Within LAK with a full core hole on r²SCAN geometries, an O atom (neighbours Ga at 1.95 Å (which has 4 O), Zn at 2.11 Å (4 O), Zn at 2.17 Å (5 O), In at 2.20 Å (5 O); 2.24 Å from the defect) at an O vacancy (charge +2; the missing O was bonded to 1 In, 1 Ga and 2 Zn; nearest metals Zn at 1.9 Å, Ga at 2.4 Å, Zn at 2.5 Å, In at 2.6 Å and Ga at 3.4 Å) in amorphous-phase InGaZnO4 (1 eV broadening, energies calibrated against the measured ZnO peak) (remark: such values missed their lab check; a learned potential made the glass; includes a lasting rearrangement of the glass) is found to have an onset of the O K-edge absorption (where the cross-section reaches 0.25 Mb) of 532.20 eV, a centroid of the O K-edge absorption (over 528 to 548 eV) of 538.05 eV, a peak energy of the O K-edge absorption (1st of 2 peaks) of 533.8 eV and a peak energy of the O K-edge absorption (2nd of 2 peaks) of 540.5 eV.